Simulation summary

HfAl₂ (I4₁/amd, no. 141) was studied in DFT-r2SCAN (remark: with spin-orbit coupling), where its energy above the convex hull of competing phases equals 41 meV/atom. Within DFT-r2SCAN, Ti₄Hg₂InC₃ (R3m, no. 160) is found to have an energy above the convex hull of competing phases of 38 meV/atom and a DOS(EF) of 0.35 per eV per atom. Within r2SCAN+rVV10, barium hafnium sulfide (Pnma, no. 62) is found to have an energy above the convex hull of competing phases of -28 meV/atom. Within r2SCAN+rVV10, Rh₂IrS₄ (C2/m, no. 12) is found to have an energy above the convex hull of competing phases of 10 meV/atom, an E_coh per atom of 5.09 eV atom⁻¹ and a DOS(EF) of 0.21 per eV per atom. Sb₂P₃N₇ (P4̄2₁m, no. 113) was studied in r2SCAN+rVV10, where its energy above the convex hull of competing phases equals 116 meV/atom. Within DFT-r2SCAN, Ni₆Hg₂Cd₂Zn₃Al₂ (Cmmm, no. 65) is found to have an energy above the convex hull of competing phases of 29 meV/atom and a DOS(EF) of 0.39 per eV per atom. Zr₂Ta₄InC₄Bi (P3m1, no. 156) was studied in DFT-r2SCAN (remark: with spin-orbit coupling), where its energy above the convex hull of competing phases equals 82 meV/atom. Within DFT-HSE06, TaGaSi (Cmcm, no. 63) (remark: with spin-orbit coupling) is found to have an energy above the convex hull of competing phases of 55 meV/atom. LiScHf₄Zr₁₅O₃₉ (P1, no. 1) was studied in DFT-r2SCAN, where its energy above the convex hull of competing phases equals 38 meV/atom. Within r2SCAN+rVV10, cubic K₂Sn₂O₃ is found to have an energy above the convex hull of competing phases of -50 meV/atom. Within DFT-r2SCAN, tantalum digermanide (I4/mmm, no. 139) is found to have an energy above the convex hull of competing phases of 77 meV/atom and a DOS(EF) of 0.25 per eV per atom. CsPt₅SnTe₂ (Pmma, no. 51) was studied in DFT-r2SCAN (remark: with spin-orbit coupling), where its energy above the convex hull of competing phases equals 86 meV/atom. RbHfON (P4/nmm, no. 129) was studied in r2SCAN+rVV10, where its energy above the convex hull of competing phases equals -46 meV/atom. CsCuTeS₇ (C2, no. 5) was studied in r2SCAN+rVV10 (remark: with spin-orbit coupling), where its energy above the convex hull of competing phases equals 92 meV/atom. YHf2N3 (P-3m1) was studied in DFT-r2SCAN, where its energy above the convex hull of competing phases equals 18 meV/atom. PtSi2 (P21/c) was studied in DFT-r2SCAN, where its energy above the convex hull of competing phases equals 36 meV/atom and its DOS(EF) equals 0.12 per eV per atom. Pt₂AuAl (P4/nmm, no. 129) was studied in DFT-r2SCAN (remark: with spin-orbit coupling), where its energy above the convex hull of competing phases equals 31 meV/atom. Within DFT-r2SCAN, NaCu₅S₃ (Cmcm, no. 63) is found to have an energy above the convex hull of competing phases of 30 meV/atom. Within DFT-r2SCAN, ScAu₂ (I4/mmm, no. 139) is found to have an energy above the convex hull of competing phases of -94 meV/atom. Pb17PtZr6Ti12O54 (Pm) was studied in DFT-r2SCAN (remark: with spin-orbit coupling), where its energy above the convex hull of competing phases equals 43 meV/atom. Within DFT-r2SCAN, NaNi₁₇CuIn₃₆Sn₅ (P1, no. 1) is found to have an energy above the convex hull of competing phases of 22 meV/atom. Within DFT-r2SCAN, SrAcMgAsO₆ (P4₂/mmc, no. 131) is found to have an energy above the convex hull of competing phases of -3 meV/atom. Sr₂₃CePoTe₇O₄₈ (P1̄, no. 2) was studied in r2SCANh, where its energy above the convex hull of competing phases equals 23 meV/atom. CsY3Hf2Zr2N8 (R-3m) was studied in r2SCAN+rVV10, where its energy above the convex hull of competing phases equals 43 meV/atom, its E_coh per atom equals 6.70 eV atom⁻¹ and its DOS(EF) equals 0.15 per eV per atom. SmCo₂RuB₂ (Cmmm, no. 65) was studied in DFT-r2SCAN, where its energy above the convex hull of competing phases equals 54 meV/atom. Within DFT-r2SCAN, NiCr3Ru4(BO3)8 (R-3) is found to have an energy above the convex hull of competing phases of 35 meV/atom and a DOS(EF) of 0.32 per eV per atom. Li₃₁Zr₁₆N₃₁ (Cm, no. 8) was studied in DFT-r2SCAN, where its energy above the convex hull of competing phases equals 37 meV/atom and its E_coh per atom equals 4.97 eV atom⁻¹. BeCd₇SnSi₇As₁₂P₄ (P1, no. 1) was studied in B3LYP, where its energy above the convex hull of competing phases equals 35 meV/atom. K15In7Ir8O30 (C2/m) was studied in DFT-r2SCAN, where its energy above the convex hull of competing phases equals 43 meV/atom. Within DFT-r2SCAN, Mn5Co4Au4Sn (Cmmm) (remark: with spin-orbit coupling) is found to have an energy above the convex hull of competing phases of 57 meV/atom. NiV2O6 (Pmc21) was studied in r2SCAN+U, where its energy above the convex hull of competing phases equals 22 meV/atom. Within r2SCAN+rVV10, Cs₂Sn₂S₃ (C2/c, no. 15) is found to have an energy above the convex hull of competing phases of 57 meV/atom.